crystal; symmetry; system; theory; remark; result
TiSnNbS6; Cm; Sn-site Bi (BiSn), 25% Bi; vdW-DF-cx; -; N(E) within ~0.4 eV of EF 0.316 states/eV per atom
LaPdGa2Al4; P4/mmm; Pd-site Au (AuPd), 1 in 4; LDA; -; N(E) within ~0.4 eV of EF 0.238 states/eV per atom
Ag2HgSnSe2Te2; Fmm2; Sn-site Ga (GaSn), 1 in 4; r2SCAN; -; N(E) within ~0.4 eV of EF 0.230 states/eV per atom
Zr2Ir2GaAl; Amm2; -; r2SCAN; -; N(E) within ~0.4 eV of EF 0.603 states/eV per atom
ScAu4Zn3; P4/mmm; neutral Sc vacancy, 32-atom cell; HISS; -; N(E) within ~0.4 eV of EF 0.285 states/eV per atom
Nb2MoS6; -; atomically thin sheet; PBEsol; -; N(E) within ~0.4 eV of EF 0.603 states/eV per atom
MgPt3; Cmmm; Mg-site Cd (CdMg), 1 in 8; r2SCAN+rVV10; -; N(E) within ~0.4 eV of EF 0.632 states/eV per atom
ScTi7Ni4; Cm; far pair; r2SCAN; -; "N(E) within ~0.4 eV of EF 1.130 states/eV per atom; pair association energy (negative favors association) -0.265 eV"
Nb2PtSi2; C2/m; -; r2SCAN+rVV10; doubtful: the average over energy may be far from the value at the Fermi level itself, and can even change the other way; N(E) within ~0.4 eV of EF 0.364 states/eV per atom
HgSnSe; Cmme; -; LDA; -; N(E) within ~0.4 eV of EF 0.181 states/eV per atom
MgYPd; P-62m; Mn substituting for Mg, 1 in 9; PBEsol; -; "N(E) within ~0.4 eV of EF 0.774 states/eV per atom; spin polarization near the Fermi level -5.83 %; total magnetization of the cell 4.095 Bohr magnetons; maximum site-projected spin moment 3.863 Bohr magnetons"
Rh6CuAl5; Cmmm; -; r2SCAN+D3(BJ)-ATM; -; N(E) within ~0.4 eV of EF 0.254 states/eV per atom
TiNb4C4; I4/m; neutral Ti-on-Nb antisite (TiNb), 36-atom cell; r2SCAN+D3(BJ); -; N(E) within ~0.4 eV of EF 0.386 states/eV per atom
BaAu2Ga2; P4/nmm; neutral Ba vacancy defect (VBa), 40-atom cell; r2SCAN+SOC; -; N(E) within ~0.4 eV of EF 0.500 states/eV per atom
MgAu14Al; P4/mmm; neutral Au vacancy defect (VAu) (site 5 of 5), 32-atom cell; LDA; -; N(E) within ~0.4 eV of EF 0.314 states/eV per atom
Ti5Al2N3; R-3m; neutral Ti vacancy defect (VTi) (site 1 of 3), 40-atom cell; r2SCAN; -; N(E) within ~0.4 eV of EF 0.429 states/eV per atom
RhCuAl2; Fm-3m; neutral Al vacancy defect (VAl), 32-atom cell; HSE06; -; N(E) within ~0.4 eV of EF 0.288 states/eV per atom
Ti3AgAl4; P2/m; neutral Ag vacancy, 32-atom cell; MS2; -; N(E) within ~0.4 eV of EF 0.709 states/eV per atom
Ni2Se3S; C2/m; -; r2SCAN+rVV10; -; N(E) within ~0.4 eV of EF 0.442 states/eV per atom
PtAu7; Fm-3m; neutral Au vacancy defect (VAu) (next to 12 Au), 32-atom cell; r2SCAN; -; N(E) within ~0.4 eV of EF 0.297 states/eV per atom
V3W3N4; P4mm; -; PBEsol; -; N(E) within ~0.4 eV of EF 0.493 states/eV per atom
LaMnAl11; P-1; Al-site Ni (NiAl) (next to 10 Al), 1 in 22; LDA; -; N(E) within ~0.4 eV of EF 0.447 states/eV per atom
Mn3GeC; I4/mcm; -; r2SCAN; -; "N(E) within ~0.4 eV of EF 0.473 states/eV per atom; spin polarization near the Fermi level -8.22 %; maximum site-projected spin moment 3.363 Bohr magnetons"
LaAuAl; Imm2; -; HSE06; -; N(E) within ~0.4 eV of EF 0.466 states/eV per atom